Calculated properties

1. gas-phase dissociative electron attachment e⁻ + PdCp(NH2) → Pd(NH2) + Cp⁻: r2SCAN-D4//ωB97X-D3(BJ) (remark: not checked against measurements) minimum energy thermochemically required for the reaction at 0 K 0.74 eV
2. gas-phase dissociative ionization e⁻ + Zr(NEt2)2 → Zr(NEt2) + NEt2⁺ (rearranged) + 2 e⁻: ωB97M-V//ωB97X-D3(BJ) (remark: not checked against measurements; a ground state's spin is unsure; spin-contaminated) minimum energy thermochemically required for the reaction at 0 K 8.88 eV